DFT (r2SCAN) predicts that the 36 Zn atoms in amorphous In-Ga-Zn oxide (In:Ga:Zn = 1:1:2) (defect-free, quenched sample 3) (remark: not checked against measurements; a learned potential made the glass) has a std dev of initial-state ΔBE(Zn 1s) over atomic sites of 0.30 eV, a lowest initial-state Zn 1s BE shift relative to the site average of -0.60 eV and a highest initial-state Zn 1s core-level shift (CLS) with respect to the atoms' mean binding energy of 0.60 eV.
ωB97M-V//ωB97X-D3(BJ) predicts that the electron-induced cleavage of a free TaF5(OH2) molecule into neutral TaF5, the H2O⁺ fragment ion and 2 outgoing electrons (remark: not checked against measurements) has a thermochemical reaction threshold ΔE(0 K) of 13.40 eV.